Q: What does rev-vdW-DF2//r²SCAN+rVV10 give for the etch step (*O)SiF3 + CH3F(g) → *OCH3 + SiF4(g) (CH3F breaking the last Si-O back bond; once the site has reacted with 1 HF) on α-quartz SiO2(0001) with 9.7 geminal silanols per nm² (1.44 nm² cell) (remark: not checked against measurements; a better way to the gas may need less; other bonds change too)?
A: The desorption energy of the gaseous product is 0.22 eV.

Q: What does HSE06-D3(BJ)//r²SCAN+rVV10 with a ωB97M-V cluster correction give for the etch step (*N)2(*NH)SiF + HF(g) + H2O(g) → (*N)(*NH)SiF2 + *NH + H2O(g) (HF breaking the Si-N back bond (to *N), with H2O as the proton's relay) on β-Si3N4(0001) (F: 6.0 nm⁻², NH: 6.0 nm⁻²) (lateral cell size: 1.50 nm²) (remark: not checked against measurements; a better way to the gas may need less)?
A: The desorption energy of the gaseous product is 0.40 eV.